Calculated properties

With GGA-PBEsol, we obtain for polar orthorhombic (Pca21) HfO<sub>2</sub> with Ba on 6.25% of the cation sites and compensating vacancies on 3.12% of the O sites (biaxially strained (0%) (001) film, single Hf<sub>30</sub>Ba<sub>2</sub>O<sub>62</sub> SQS, coherent polarization reversal, O-crossing path through Pbcm (cation planes traversed)) (remark: the same calculation in r2SCAN+rVV10 missed its lab check; real films switch at far lower fields) an intrinsic coercive field from the maximum slope of the switching path, forward of 18.1 MV/cm and a theoretical intrinsic coercivity from the steepest slope of the polarization-reversal path, backward of 18.0 MV/cm.
With GGA-PBEsol, we obtain for polar orthorhombic (Pca21) HfO2 with Sr on 6.25% of the cation sites and compensating vacancies on 3.12% of the O sites ((001) film at +2% biaxial strain, one quasi-random Hf30Sr2O62 cell, uniform polarization reversal with oxygen crossing the cation planes, through Pbcm) (remark: the same calculation in r2SCAN+rVV10 missed its lab check; real films switch at far lower fields) an intrinsic coercive field from the maximum slope of the switching path, forward of 17.5 MV/cm and a theoretical intrinsic coercivity from the steepest slope of the polarization-reversal path, backward of 17.5 MV/cm.
With GGA-PBEsol, we obtain for polar orthorhombic (Pca21) ZrO<sub>2</sub> with Lu on 6.25% of the cation sites and compensating vacancies on 1.56% of the O sites (film orientation (111), biaxial strain -2%, one Zr<sub>30</sub>Lu<sub>2</sub>O<sub>63</sub> SQS, switching path: uniform, polar ↔ spacer layer swap) (remark: the same calculation in r2SCAN+rVV10 missed its lab check; real films switch at far lower fields) an intrinsic coercive field from the maximum slope of the switching path, forward of 8.3 MV/cm and a theoretical intrinsic coercivity from the steepest slope of the polarization-reversal path, backward of 5.8 MV/cm.
Calculations on Pca2₁ ZrO<sub>2</sub> with 6.25% Sc on cation sites and 3.12% H on anion sites (cell relaxed to zero stress, single Zr<sub>30</sub>Sc<sub>2</sub>O<sub>62</sub>H<sub>2</sub> SQS, all units switched together via the tetragonal structure) with LDA (remark: the same calculation in r2SCAN+rVV10 missed its lab check; real films switch at far lower fields) yield an intrinsic coercive field from the maximum slope of the switching path, forward of 10.3 MV/cm and a theoretical intrinsic coercivity from the steepest slope of the polarization-reversal path, backward of 9.4 MV/cm.